First-principles data

At the G0W0@HSE06 level, monoclinic SrMo2TeO9 (P21) shows a minimum direct G0W0 band gap (HSE06 starting point) of 5.20 eV and a smallest vertical gap relative to the band gap Eg, both from HSE06-based G₀W₀ of 0.08 eV. At the G0W0@HSE06 level, orthorhombic Rb2NaTaSe4 (Fddd) shows a minimum direct G0W0 band gap (HSE06 starting point) of 3.88 eV and a smallest vertical gap relative to the band gap Eg, both from HSE06-based G₀W₀ of 0.02 eV.